Computed values

crystal  space group  functional  remark  K_0 [GPa]
gold tin antimonide (AuSn2Sb)  R3m  DFT (PBEsol)  -  66
InGa3N4  P-43m  r2SCAN meta-GGA  -  178
BaCd2 intermetallic  P6/mmm  PET-OMat-S (machine-learned potential)  doubtful: it relaxed to a cell whose proportions differ from the given one's by over 8%  25
ordered Ba0.5Sr0.5BrI  Imma  DFT (PBEsol)  -  27
RbNaTe  P4/nmm  SevenNet-0 (machine-learned potential)  doubtful: it relaxed to a cell whose proportions differ from the given one's by over 8%  14
Cs3NbSe3Te  R3m  DFT (PBEsol)  -  13
WTiSiGe3  Cm  PET-OMAD-S (machine-learned potential)  -  148
rubidium cadmium oxide (Rb2CdO2)  I4/mmm  DFT (PBEsol)  -  28
YCu2Al3 intermetallic  P6/mmm  PET-OMAD-S (machine-learned potential)  -  95
scandium telluride (Sc2Te)  P63/mmc  PET-MAD-S 1.6 (machine-learned potential)  -  57
C3Si4Ge7  R3m  DFT (PBEsol)  -  98
Mo2SSeTe2  R3m  rVV10  -  48